Simulation summary

Crystal, Space group, System, Theory, Remark, Substitution energy E_sub [eV]
orthorhombic Zr3AlC, Cmcm, "zirconium-site hafnium (15-fold site), 1 out of 18", DFT-PBEsol, -, 0.0
normal spinel MgAl2O4, -, "aluminum-site germanium, 1 out of 16", DFT-HSE06, doubtful: it includes the strain energy of another functional's geometry, 6.5
hexagonal SrCaPd4Sn2, P-6m2, "tin-site antimony, 1 out of 8", vdW-DF2, doubtful: it includes the strain energy of another functional's geometry, 0.1
tetragonal CdInAlSe4, I-4, "selenium-site phosphorus, 1 out of 20", DFT (LDA), doubtful: it includes the strain energy of another functional's geometry, 2.1
Cd2Zn2S3Te, Pm, "Al substituting for Zn (next to 3 S and 1 Te), 1 in 8", DFT-HSE06, doubtful: it includes the strain energy of another functional's geometry, 1.0
tetragonal Ga2S2Te, I41md, "tellurium-site bismuth, 1 out of 8", DFT-PBEsol, -, 1.2
monoclinic Ag2SnSe2Te, Cm, "tellurium-site arsenic, 1 out of 6", optB88-vdW, doubtful: it includes the strain energy of another functional's geometry, 0.5
monoclinic NbMo3S3Se5, Cm, "sulfur-site bismuth (next to 2 Mo and 1 Nb), 1 out of 6", HSE06+D3(BJ), -, 2.2